DFT results

* ordered Hg$_{0.125}$Cd$_{0.875}$Te (space group F$\bar{4}$3m, No. 216): r2SCAN+rVV10 mean phonon frequency (Hg) 59 cm-1, mean phonon frequency (Cd) 95 cm-1, mean phonon frequency (Te) 108 cm-1
* NiZrBC (space group P4/nmm, No. 129): r2SCAN meta-GGA resistivity rise at 300 K 0.45 % per K, resistivity at 77 K 2.2 μΩ cm, resistivity of 8nm wire along best of three axes at 300 K 29 μΩ cm, current weighted mean free path at 300 K 4.4 nm, Drude lifetime at 300 K 8.1 fs, electronic thermal conductivity by Wiedemann Franz at 300 K 27 W/(m K)